* Na14LiBa14N6 in Fm-3m: r2SCAN meta-GGA electrons per atom (filled shells, Ba 5p) 6.0, band centre from the Fermi level (filled shells, Ba 5p) -13.98 eV, electrons per atom (filled shells, N 2p) 4.7, band centre from the Fermi level (filled shells, N 2p) -1.95 eV
* HfMnCu4 in F-43m: r2SCAN meta-GGA electrons per atom (filled shells, Hf 5d) 3.4, band centre from the Fermi level (filled shells, Hf 5d) -2.67 eV, electrons per atom (filled shells, Mn 3d) 5.4, band centre from the Fermi level (filled shells, Mn 3d) -3.49 eV, electrons per atom (filled shells, Cu 3d) 9.7, band centre from the Fermi level (filled shells, Cu 3d) -3.38 eV
* Na5US5 in C2/m: r2SCAN meta-GGA electrons per atom (filled shells, U 6d) 2.7, electrons per atom (filled shells, U 5f) 2.8, band centre from the valence band top (filled shells, U 5f) -0.81 eV, electrons per atom (filled shells, S 3p) 4.9, band centre from the valence band top (filled shells, S 3p) -1.65 eV
* Cs2KCuCl6 in Fm-3m, #225: r2SCAN+rVV10 electrons per atom (filled shells, Cs 5p) 6.0, band centre from the valence band top (filled shells, Cs 5p) -5.97 eV, electrons per atom (filled shells, K 3p) 6.0, band centre from the valence band top (filled shells, K 3p) -11.39 eV, electrons per atom (filled shells, Cu 3d) 9.1, band centre from the valence band top (filled shells, Cu 3d) -3.20 eV